Simulation summary

(1-10)-oriented Bi6RuO12 surface (P-1, #2), terminated by Bi over O / r2SCAN / outward relaxation of surface Bi atoms relative to the slab center: -0.19 Å